gaseous GeMe3(OH) was studied in PBE0-D3(BJ), where its shortest centre–ligand Ge–C bond length equals 1.935 Å, its maximum centre–ligand Ge–C bond distance equals 1.946 Å, its r(Ge-O) between the central atom and the ligand equals 1.794 Å, its IAO atomic charge at the Ge center equals 1.23 e and its QTAIM atomic charge q(Ge) at the central atom equals 1.83 e.